First-principles data

SiCl$_{4}$ on clean monoclinic HfO$_{2}$($\bar{1}$11), molecular adsorbate, areal density 0.76 nm⁻² by r2SCAN+rVV10 (remark: at best metastable, as a reacted form is lower in r2SCAN+rVV10) -> shortest bond length between an Cl atom of the adsorbate and an Hf atom of the surface 2.66 Å, shortest bond length between an Si atom of the adsorbate and an O atom of the surface 1.68 Å, largest Δr(Si–Cl) upon adsorption 0.191 Å